DFT results

- ordered PtBr0.5Cl1.5 (Cmc21, no. 36): HSE formation energy per atom -0.52 eV per atom
- TiW2Au (P4/nmm, no. 129): r²SCAN formation energy per atom -0.21 eV per atom
- Li2Zn11Ni9Al2O24 (P-3m1): r2SCAN+U formation energy per atom -1.68 eV per atom
- LaBi3O6 (Ia-3, no. 206): GGA-PBEsol formation energy per atom -1.77 eV per atom
- nickel(II) metavanadate (C2/m, no. 12): r2SCAN+U formation energy per atom -2.09 eV per atom
- Zn2Ta2NF11 (P4/mmm, no. 123): HSE formation energy per atom -2.83 eV per atom
- Li6TaSb17O48 (C2/m): HSE formation energy per atom -1.54 eV per atom
- K2SnMo2O8 (R3m, no. 160): HSE formation energy per atom -1.91 eV per atom